First-principles data

PBEsol+DMFT gives SrCo2Ga2 (space group I4/mmm) a largest screened d-shell local moment in the paramagnetic phase of 0.161 μB and a largest instantaneous d-electron local moment of 1.412 μB.

PBEsol+DMFT predicts that the (010) surface plane of Ta3Nb2Fe (space group Cmmm, orthorhombic) (13.5 Å thick film) has a largest screened d-shell local moment in the paramagnetic phase of 0.613 μB, a largest instantaneous d-electron local moment of 1.923 μB and a quasiparticle mass renormalization of 1.255.

PBEsol+DMFT predicts that Vac_{Co}^{×} in Hf2CoNiSi2 (space group R3m, rhombohedral) (supercell size: 24 atoms) has a largest screened d-shell local moment in the paramagnetic phase of 0.267 μB and a largest instantaneous d-electron local moment of 1.390 μB.

PBEsol+DMFT predicts that the (100) surface plane of TiCoGeSi (space group Pmn21, orthorhombic) (7.6 Å thick film) has a largest screened d-shell local moment in the paramagnetic phase of 0.265 μB, a largest instantaneous d-electron local moment of 1.639 μB and a quasiparticle mass renormalization of 1.321.

PBEsol+DMFT predicts that Sb_{Al} in Nb2AlC MAX phase (1-in-8 replacement) has a largest screened d-shell local moment in the paramagnetic phase of 0.093 μB and a largest instantaneous d-electron local moment of 1.701 μB.

PBEsol+DMFT predicts that Ag_{Ni} in Pt7Ni (space group Fm-3m, cubic) (1-in-4 replacement) has a largest screened d-shell local moment in the paramagnetic phase of 0.801 μB and a largest instantaneous d-electron local moment of 1.044 μB.

PBEsol+DMFT predicts that PtCoNiCu3 (space group Cm) has a largest screened d-shell local moment in the paramagnetic phase of 1.317 μB, a largest instantaneous d-electron local moment of 1.740 μB and a quasiparticle mass renormalization of 3.270.

PBEsol+DMFT predicts that Sb_{Mn} in θ-MnN (space group I4/mmm, tetragonal) (1-in-16 replacement) has a largest screened d-shell local moment in the paramagnetic phase of 4.237 μB and a largest instantaneous d-electron local moment of 4.338 μB.

PBEsol+DMFT predicts that Zn_{Al} (site 2 of 2) in TaCo4Al3 (space group I4/mmm, tetragonal) (1-in-12 replacement) has a largest screened d-shell local moment in the paramagnetic phase of 0.342 μB and a largest instantaneous d-electron local moment of 1.394 μB.

PBEsol+DMFT gives Nb_{Ta} in TaFeCo4 (space group F-43m, cubic) (1-in-4 replacement) a largest screened d-shell local moment in the paramagnetic phase of 2.465 μB and a largest instantaneous d-electron local moment of 2.714 μB.

PBEsol+DMFT predicts that Mn3Fe4Co (space group Pmm2, orthorhombic) has a largest screened d-shell local moment in the paramagnetic phase of 0.408 μB, a largest instantaneous d-electron local moment of 2.059 μB and a quasiparticle mass renormalization of 1.530.

PBEsol+DMFT predicts that KRuPb2O6 (space group P21/c) has a largest screened d-shell local moment in the paramagnetic phase of 1.126 μB and a largest instantaneous d-electron local moment of 1.895 μB.

PBEsol+DMFT gives Si substituting for Fe in rhombohedral BiFeO3 (space group R3c) (1 in 6) a largest screened d-shell local moment in the paramagnetic phase of 4.753 μB and a largest instantaneous d-electron local moment of 4.776 μB.

PBEsol+DMFT predicts that Fe substituting for Cu in 2H-CuAlO2 (space group P63/mmc) (1 in 8) has a largest screened d-shell local moment in the paramagnetic phase of 3.194 μB and a largest instantaneous d-electron local moment of 3.291 μB.

PBEsol+DMFT predicts that Y2CrAgC (space group P4/mmm, tetragonal) has a largest screened d-shell local moment in the paramagnetic phase of 2.568 μB and a largest instantaneous d-electron local moment of 3.009 μB.

PBEsol+DMFT gives Nb7Fe6 (space group R-3m) a largest screened d-shell local moment in the paramagnetic phase of 0.955 μB, a largest instantaneous d-electron local moment of 2.031 μB and a quasiparticle mass renormalization of 1.966.

PBEsol+DMFT gives LaCrCl2F4 (space group I4/mmm, tetragonal) a largest screened d-shell local moment in the paramagnetic phase of 2.960 μB and a largest instantaneous d-electron local moment of 3.064 μB.

PBEsol+DMFT gives the (100) surface plane of MnPdP (space group P4/nmm, tetragonal) (7.3 Å thick film) a largest screened d-shell local moment in the paramagnetic phase of 3.561 μB and a largest instantaneous d-electron local moment of 3.706 μB.

PBEsol+DMFT predicts that Ga_{B} in MgRh3B (space group Pm-3m, cubic) (doped with 25% gallium) has a largest screened d-shell local moment in the paramagnetic phase of 0.110 μB and a largest instantaneous d-electron local moment of 1.216 μB.

PBEsol+DMFT predicts that xifengite (Fe5Si3) has a largest screened d-shell local moment in the paramagnetic phase of 0.889 μB and a largest instantaneous d-electron local moment of 1.911 μB.

PBEsol+DMFT gives HfTiZnGa (space group I-4m2, tetragonal) a largest screened d-shell local moment in the paramagnetic phase of 0.340 μB, a largest instantaneous d-electron local moment of 1.675 μB and a quasiparticle mass renormalization of 1.208.

PBEsol+DMFT predicts that Hf4Ni3P8 (space group P-4m2, tetragonal) has a largest screened d-shell local moment in the paramagnetic phase of 0.051 μB and a largest instantaneous d-electron local moment of 0.979 μB.

PBEsol+DMFT gives a neutral Ag-on-V antisite in AgCu3V4O12 (space group Im-3) (40-atom cell) a largest screened d-shell local moment in the paramagnetic phase of 0.630 μB and a largest instantaneous d-electron local moment of 1.522 μB.

PBEsol+DMFT predicts that the (11-20) surface plane of WMo2CrN4 (space group P-6m2, hexagonal) (4.2 Å thick film) has a largest screened d-shell local moment in the paramagnetic phase of 1.036 μB, a largest instantaneous d-electron local moment of 2.141 μB and a quasiparticle mass renormalization of 1.577.